DFT results

We ran r²SCAN with HSE06 band edges on the Ag/amorphous HfO2 interface (remark: a learned potential made the glass; doubtful) and found that its hole barrier height is 3.87 eV.
We ran r²SCAN with HSE06 band edges on the LaNi/amorphous HfSiO4 interface (remark: a learned potential made the glass; doubtful) and found that its hole barrier height is 5.07 eV.